Formula & Symmetry & Theory & Result \\
\hline
tetragonal Rb$_2$WSCl$_5$ & I4mm & r2SCAN+U+rVV10 shifted to the HSE06 gap & long-wavelength index of refraction 2.03; optical dielectric constant 4.14; refractive index at 589 nm 2.21; long-wavelength Δn 0.309; optical birefringence at 589 nm 0.519; energy at which direct absorption first reaches 1 per micrometre 2.43 eV \\
orthorhombic K$_2$FeO$_4$ & Pnma & r2SCAN+U shifted to the HSE06 gap & long-wavelength index of refraction 1.90; optical dielectric constant 3.61; refractive index at 589 nm 1.98; long-wavelength Δn 0.029; optical birefringence at 589 nm 0.031; V$_d$ 14 \\
monoclinic Rb$_2$Y$_2$NpSe$_6$ & C2/m & r2SCAN+rVV10 shifted to the HSE06 gap & long-wavelength index of refraction 2.21; optical dielectric constant 4.90; refractive index at 589 nm 2.35; long-wavelength Δn 0.174; optical birefringence at 589 nm 0.244; energy at which direct absorption first reaches 1 per micrometre 2.76 eV \\
monoclinic Cs$_2$TlBi & P2$_1$/m & r2SCAN shifted to the HSE06 gap+SOC & long-wavelength index of refraction 3.36; optical dielectric constant 11.3; refractive index at 589 nm 2.49; long-wavelength Δn 1.738; optical birefringence at 589 nm 0.676; energy at which direct absorption first reaches 1 per micrometre 0.56 eV \\
monoclinic Tl$_2$Cu$_2$Zr$_3$S$_8$ & C2/m & r2SCAN shifted to the HSE06 gap & long-wavelength index of refraction 2.84; optical dielectric constant 8.07; refractive index at 589 nm 3.27; long-wavelength Δn 0.275; optical birefringence at 589 nm 0.366; energy at which direct absorption first reaches 1 per micrometre 1.82 eV \\
monoclinic LiMnI$_3$ & C2/m & r2SCAN+U+rVV10 shifted to the HSE06 gap & long-wavelength index of refraction 1.95; optical dielectric constant 3.82; refractive index at 589 nm 2.02; long-wavelength Δn 0.031; optical birefringence at 589 nm 0.034; V$_d$ 22 \\
monoclinic C$_6$H$_2$KN$_3$O$_7$ & P2$_1$/m & r2SCAN+rVV10 shifted to the HSE06 gap & long-wavelength index of refraction 1.98; optical dielectric constant 3.92; refractive index at 589 nm 2.20; long-wavelength Δn 0.819; optical birefringence at 589 nm 1.118; energy at which direct absorption first reaches 1 per micrometre 2.67 eV \\
rhombohedral KTl$_2$InBr$_6$ & R$\bar{3}$ & r2SCAN+rVV10 shifted to the HSE06 gap & long-wavelength index of refraction 1.94; optical dielectric constant 3.77; refractive index at 589 nm 2.01; long-wavelength Δn 0.016; optical birefringence at 589 nm 0.018; V$_d$ 20 \\